## NiTe2, (10-10) film, about 10 Å thick, with I for the outermost Te
DFT (PBE) results
vacuum work function: 4.77 eV

## (001)-oriented alpha-PbF2 surface in Pnma, no. 62, 11.5 Å slab
DFT (PBE) results
surface formation energy: 0.16 J m-2

## MnP-type PtGe in Pnma, Sn substituting for Ge, 1 in 16
DFT (PBEsol) results
substitutional energy: 0.12 eV

## NbW2MoS8 in P-6m2, no. 187, neutral V_S defect (site 3 of 4), 36 atoms/cell
PBE+D3(BJ) results
mean outward displacement of first-shell atoms from the defect site: -0.023 Å
maximum displacement of a host atom from its unrelaxed position: 0.026 Å

## PbGe2C in P-6m2, no. 187
DFT-LDA results
density of states N(E) averaged over approximately EF ± 0.2 eV: 0.131 states/eV per atom

## WMo3N4 in P-6m2
DFT (PBEsol) results
formation energy per atom: -0.60 eV atom⁻¹

## LiSc2Pt in Fm-3m, (110) surface, 6.9 Å film
r2SCAN meta-GGA results
⟨dNN⟩: 2.797 Å
geometric slab thickness excluding atomic radii: 6.927 Å
shortest interatomic distance: 2.664 Å

## AlCu in R-3m, no. 166, Fe_Al defect, 1 out of 16
MACE-MPA-0 (machine-learned potential) results
substitutional energy: 0.14 eV

## Ga3AlAs4 in Amm2, neutral Ga interstitial, 32-atom cell
DFT-LDA results
calculated HOMO-LUMO energy gap ΔEHL: 0.000 eV

## WMoP3As in Cm, neutral P vacancy (next to 1 P), 36-atom cell, from the pure elements
PET-OMat-S (machine-learned potential) results
defect formation energy: 2.38 eV

## low cristobalite (SiO2)
SevenNet-l3i5 (machine-learned potential) results
formation energy per atom: -2.80 eV atom⁻¹
observed: formation enthalpy = -907.8 kJ/mol (alpha cristobalite, 298 K)

## (10-10)-oriented wurtzite CdSe surface, 15.2 Å slab
DFT-LDA results
remark: doubtful: it includes the strain energy of another functional's geometry
surface formation energy: 0.45 J m-2

## (11-20)-oriented Hf2Zr2N3 surface in R3m, no. 160, 8.0 Å slab
r2SCAN+rVV10 results
remark: doubtful: it includes the strain energy of another functional's geometry
surface formation energy: 2.67 J m-2

## Ti2As2O in Cmcm, no. 63
MACE-MPA-0 (machine-learned potential) results
elastic Debye temperature θD: 234.7 K

## (110)-oriented zincblende AlP surface in F-43m, no. 216, 7.8 Å slab
WC results
electron affinity (EA): 4.39 eV

## TiMoTe4 in C2/m, sheet, 1 layer
DFT-LDA results
calculated band gap: 0.00 eV